DFT results

SiICH3(a) → SiCH3(a) + I(a) on the Si-terminated (112) face of the tetragonal polymorph of MoSi2 was studied in harmonic transition-state theory on rev-vdW-DF2 (remark: this method missed its lab check on barriers; the surface itself rearranges; the saddle is mainly another motion than the bond's breaking), where its log10 of the reverse rate constant in s⁻¹ at 300 °C, per site at unit coverages equals 8.3. Within harmonic transition-state theory on rev-vdW-DF2, the dissociation of BHN(C(CH$_{3}$)(NCH$_{3}$))(CH$_{3}$)* into BN(C(CH$_{3}$)(NCH$_{3}$))(CH$_{3}$)* and H* on Ru(10$\bar{1}$5) (remark: this method missed its lab check on barriers) is found to have a log10 of the reverse rate constant in s⁻¹ at 300 °C, per site at unit coverages of 7.9. the reaction CH3C(CH3)O* → CH3CCH3* + O* on Si-terminated C49-TiSi2(021) (axes a < c < b) was studied in harmonic transition-state theory on RPBE//rev-vdW-DF2, where its log10 of the reverse rate constant in s⁻¹ at 300 °C, per site at unit coverages equals 5.7 and its log10 of the reaction probability per gas-surface collision at 300 °C equals -5.5. the reaction CH3CHCH* → CH3CCH* + H* on Mo(110) was studied in harmonic transition-state theory on optB88-vdW//rev-vdW-DF2 (remark: the same calculation in rev-vdW-DF2 missed its lab check on barriers; no saddle, as the path falls straight to the products), where its log10 of the reverse rate constant in s⁻¹ at 300 °C, per site at unit coverages equals 2.5. the reaction Al(iPr-amd)I2* → AlI2* + iPr-amd* on Al-terminated θ-CuAl2(001) (iPr-amd: N,N'-diisopropylacetamidinate) was studied in harmonic transition-state theory on RPBE//rev-vdW-DF2 (remark: the saddle has no imaginary mode on a rigid slab; the surface itself rearranges; further bonds break past the saddle), where its log10 of the reverse rate constant in s⁻¹ at 300 °C, per site at unit coverages equals -8.1 and its log10 of the reaction probability per gas-surface collision at 300 °C equals -27.0. Within harmonic transition-state theory on RPBE//rev-vdW-DF2, NiF* -> Ni* + F* on Ni/Si-terminated NiSi (111) (remark: no saddle was found on the path) is found to have a log10 of the reverse rate constant in s⁻¹ at 300 °C, per site at unit coverages of 4.5. Within harmonic transition-state theory on optB88-vdW//rev-vdW-DF2, the conversion of adsorbed CH$_{3}$CH$_{2}$OH and adsorbed fluorine into adsorbed CH$_{3}$CH$_{2}$O and adsorbed HF on Rh(111) (remark: the same calculation in rev-vdW-DF2 missed its lab check on barriers) is found to have a log10 of the reverse rate constant in s⁻¹ at 300 °C, per site at unit coverages of 11.4.